First-principles data

| Crystal | Symmetry | Method | Remark | Formation energy per atom [eV/atom] |
|---|---|---|---|---|
| Ge2SeS | Cm | rVV10 | doubtful: it relaxed to a cell whose proportions differ from the given one's by over 8% | -0.32 |
| MgSiPAs | I212121 | BEEF-vdW | - | -0.37 |
| CoNi2InSb | P3m1 | PET-OMat-S (machine-learned potential) | - | -0.02 |
| CsIF6 | R-3m | SevenNet-l3i5 (machine-learned potential) | - | -2.04 |
| CuGaAl | F$\bar{4}$3m | DFT-PBEsol | - | -0.16 |
| ordered Ta$_{0.75}$Nb$_{0.25}$W | P4/mmm | DFT (LDA) | - | -0.10 |
| ordered NbRh$_2$Zn$_{0.5}$Hg$_{0.5}$ | Cmmm | DFT-r2SCAN | - | -0.44 |
| ordered AlAs$_{0.8}$Sb$_{0.2}$ | R3m | DFT (LDA) | - | -0.42 |